DFT (PBEsol) run on Ba3HfTi2O9 (Amm2, No. 38) finished: average ε∞ = 5.377, mean long-wavelength refractive index = 2.319
DFT (PBEsol) run on Sr2Ca2SO3 (Imm2, No. 44) finished: average ε∞ = 4.307, mean long-wavelength refractive index = 2.075